DFT results

At the HSE06 on r2SCAN geometries level, an O atom (bonded to 1 In and 2 Zn; to 1 In and 3 Zn without the defect; 2.86 Å from the defect) at interstitial H (charge -1; as a hydroxyl; nearest metals In at 2.6 Å, In at 2.6 Å, Zn at 2.7 Å, In at 2.7 Å and Zn at 2.7 Å) in a-In-Zn-O (cation ratio In:Zn = 1:1) (remark: such values missed their lab check; a learned potential made the glass; the structure isn't a minimum in HSE06; it may ionize in a larger cell; metals trap two of the electrons, and in HSE06 such forms are almost never as stable as charge +1; includes a lasting rearrangement of the glass) shows a nuclear quadrupole coupling constant C_Q of ¹⁷O of 3.83 MHz.

At the r²SCAN level, an O atom (bonded to 1 In, 1 Ga and 1 Zn; 3.38 Å from the defect) at interstitial H (charge -1; as H on metal; nearest metals In at 1.9 Å, In at 2.1 Å, Ga at 3.1 Å, Zn at 3.3 Å and Zn at 3.5 Å) in low-density a-InGaZnO4 model with ρ = 5.24 g·cm⁻³ (remark: such values missed their lab check; a learned potential made the glass; usually not the lowest form at this charge) shows a nuclear quadrupole coupling constant C_Q of ¹⁷O of 5.37 MHz and a ηQ of 0.12.

At the r2SCAN with semicore states level, an O atom (bonded to 4 In at 2.10 to 2.30 Å) in In2O3 in the amorphous state (undefected host, quenched structure no. 1) (remark: such values missed their lab check; a learned potential made the glass) shows a nuclear quadrupole coupling constant C_Q of ¹⁷O of 3.24 MHz.

At the HSE06 on r2SCAN geometries level, an O atom (bonded to 2 In and 1 Ga at 1.80 to 2.15 Å) in amorphous mixed oxide of indium, gallium and zinc in the atomic proportions 1:2:1 (undefected host, quenched structure no. 1) (remark: such values missed their lab check; a learned potential made the glass) shows a nuclear quadrupole coupling constant C_Q of ¹⁷O of 5.82 MHz.

At the LAK on r2SCAN geometries level, an O atom (bonded to 1 In, 1 Ga and 1 Zn at 1.85 to 2.21 Å) in amorphous mixed oxide of indium, gallium and zinc in the atomic proportions 2:1:3 (undefected host, quenched structure no. 1) (remark: such values missed their lab check; a learned potential made the glass) shows a nuclear quadrupole coupling constant C_Q of ¹⁷O of 4.09 MHz.

At the HSE06 on r2SCAN geometries level, an O atom (bonded to 2 In and 1 Ga; 3.93 Å from the defect) at interstitial H (charge -1; as a hydroxyl; nearest metals In at 2.4 Å, In at 2.5 Å, In at 2.6 Å, Ga at 2.9 Å and In at 2.9 Å) in a-In-Ga-O (cation ratio In:Ga = 3:1) (remark: such values missed their lab check; a learned potential made the glass; it may ionize in a larger cell; metals trap two of the electrons, and in HSE06 such forms are almost never as stable as charge +1; the sign means little, as η is near 1) shows a nuclear quadrupole coupling constant C_Q of ¹⁷O of 3.32 MHz.

At the r²SCAN level, an O atom (bonded to 2 Ga and 2 Zn at 1.84 to 2.09 Å) in amorphous mixed oxide of indium, gallium and zinc in the atomic proportions 3:2:1 (undefected host, quenched structure no. 1) (remark: such values missed their lab check; a learned potential made the glass) shows a nuclear quadrupole coupling constant C_Q of ¹⁷O of -2.46 MHz and a ηQ of 0.46.

At the r²SCAN level, an O atom (bonded to 3 In; 2.93 Å from the defect) at an O vacancy holding one H (charge -1; as H on metal; the missing O was bonded to 3 In and 1 Zn; nearest metals In at 2.0 Å, In at 2.1 Å, Zn at 2.3 Å, In at 2.5 Å and Zn at 3.3 Å) in amorphous mixed oxide of indium, gallium and zinc in the atomic proportions 2:1:1 (remark: such values missed their lab check; a learned potential made the glass; it may ionize in a larger cell; metals trap two of the electrons, and in HSE06 such forms are almost never as stable as charge +1; includes a lasting rearrangement of the glass) shows a nuclear quadrupole coupling constant C_Q of ¹⁷O of 4.53 MHz and a ηQ of 0.15.

At the LAK on r2SCAN geometries level, an O atom (bonded to 2 In and 1 Ga; 2.64 Å from the defect) at interstitial H (charge -1; as H on metal; nearest metals In at 1.9 Å, In at 1.9 Å, Ga at 2.5 Å, Ga at 2.6 Å and In at 3.2 Å) in amorphous In-Ga oxide (In:Ga = 2:1) (remark: such values missed their lab check; a learned potential made the glass; usually not the lowest form at this charge; includes a lasting rearrangement of the glass) shows a nuclear quadrupole coupling constant C_Q of ¹⁷O of 4.79 MHz.

At the LAK on r2SCAN geometries level, an O atom (bonded to 3 In and 1 Ga at 2.11 to 2.32 Å) in amorphous mixed oxide of indium, gallium and zinc in the atomic proportions 3:1:2 (undefected host, quenched structure no. 4) (remark: such values missed their lab check; a learned potential made the glass) shows a nuclear quadrupole coupling constant C_Q of ¹⁷O of 1.92 MHz.

At the HSE06 on r2SCAN geometries level, an O atom (bonded to 4 In at 2.17 to 2.33 Å) in amorphous mixed oxide of indium, gallium and zinc in the atomic proportions 4:1:1 (undefected host, quenched structure no. 1) (remark: such values missed their lab check; a learned potential made the glass) shows a nuclear quadrupole coupling constant C_Q of ¹⁷O of 2.51 MHz.

At the HSE06 on r2SCAN geometries level, an O atom (bonded to 3 In and 1 Ga; 3.31 Å from the defect) at an O vacancy (charge 0; the missing O was bonded to 2 In and 2 Zn; nearest metals In at 1.6 Å, Zn at 1.8 Å, Zn at 2.1 Å, In at 2.3 Å and Ga at 3.7 Å) in amorphous mixed oxide of indium, gallium and zinc in the atomic proportions 5:1:6 (remark: such values missed their lab check; a learned potential made the glass) shows a nuclear quadrupole coupling constant C_Q of ¹⁷O of 2.39 MHz.

At the LAK on r2SCAN geometries level, an O atom (bonded to 2 In and 1 Ga; 1.55 Å from the defect) at interstitial H (charge -1; as a hydroxyl; nearest metals Ga at 2.4 Å, Ga at 2.4 Å, Ga at 2.6 Å, In at 2.9 Å and In at 3.1 Å) in a-In-Ga-O (cation ratio In:Ga = 1:1) (remark: such values missed their lab check; a learned potential made the glass; it may ionize in a larger cell; metals trap two of the electrons, and in HSE06 such forms are almost never as stable as charge +1; includes a lasting rearrangement of the glass) shows a nuclear quadrupole coupling constant C_Q of ¹⁷O of 3.77 MHz.

According to r²SCAN, an O atom (bonded to 1 In, 2 Ga and 1 Zn; 3.59 Å from the defect) at an O vacancy (charge 0; the missing O was bonded to 1 In, 1 Ga and 1 Zn; nearest metals Zn at 1.7 Å, In at 2.0 Å, Ga at 2.6 Å, Zn at 3.2 Å and Ga at 3.6 Å) in amorphous In-Ga-Zn oxide (In:Ga:Zn = 1:3:2) (remark: such values missed their lab check; a learned potential made the glass) has a nuclear quadrupole coupling constant C_Q of ¹⁷O of 2.51 MHz and a ηQ of 0.56.

According to r²SCAN, an O atom (bonded to 3 In; 3.50 Å from the defect) at an O vacancy (charge 0; the missing O was bonded to 3 In and 1 Zn; nearest metals In at 1.8 Å, Zn at 2.4 Å, In at 2.6 Å, In at 2.7 Å and In at 3.0 Å) in a-In-Zn-O (cation ratio In:Zn = 5:1) (remark: such values missed their lab check; a learned potential made the glass; it may ionize in a larger cell) has a nuclear quadrupole coupling constant C_Q of ¹⁷O of 3.92 MHz and a ηQ of 0.76.

At the HSE06 on r2SCAN geometries level, an O atom (bonded to 1 Ga and 3 Zn; 2.93 Å from the defect) at an O vacancy (charge 0; the missing O was bonded to 2 Ga and 2 Zn; nearest metals Ga at 1.4 Å, Ga at 1.6 Å, Zn at 2.3 Å, Zn at 2.8 Å and Zn at 2.9 Å) in a-Ga-Zn-O (cation ratio Ga:Zn = 1:1) (remark: such values missed their lab check; a learned potential made the glass) shows a nuclear quadrupole coupling constant C_Q of ¹⁷O of -2.15 MHz.